DFT results

With LAK on r²SCAN geometries, we obtain for an O atom (bonded to 1 Ga and 2 Zn at 1.85 to 1.94 Å) in amorphous Ga-Zn oxide (Ga:Zn = 1:1) (defect-free, quenched sample 1) (remark: such values missed their lab check; a learned potential made the glass) a ¹⁷O NMR quadrupolar coupling parameter C_Q of -3.99 MHz.
With r2SCAN, we obtain for wurtzite AlN alloyed with Sc at 27.1% of the cation sites ((0001) thin film under +1% biaxial strain, one quasirandom Al$_{35}$Sc$_{13}$N$_{48}$ supercell) (remark: not checked against measurements) a low-frequency dielectric constant for E ⊥ c, clamped cell of 9.32 and a static dielectric constant parallel to c at constant strain, ε$_∥$^S of 12.74.